Simulation summary

Task: estimate the r2SCAN result for a (110)-oriented film of Nb2WMo (roughly 9 Å in thickness, outermost Mo sites occupied by Cr).
Answer: net spin moment 0.3 Bohr magnetons per atom

Q: What does r2SCAN give for Sr2FeO3 in No. 71?
A: The net spin moment is 0.7 Bohr magnetons per atom.

Q: What does HSE06+D3 give for a two-dimensional crystal of VTeI in No. 11 (1 layer thick)?
A: The net spin moment is 0.7 Bohr magnetons per atom.

Task: estimate the HSE06 result for VHf2Se6 in No. 162.
Answer: net spin moment 0.1 Bohr magnetons per atom